Q: What does r²SCAN give for Rb5ClI4 (#71)?
A: The lowest zone-center optical phonon frequency (negative if imaginary) is 15.93 cm-1, the relative permittivity ε_r (electronic contribution, averaged over directions) is 2.579 and the orientationally averaged refractive index in the long-wavelength limit is 1.606.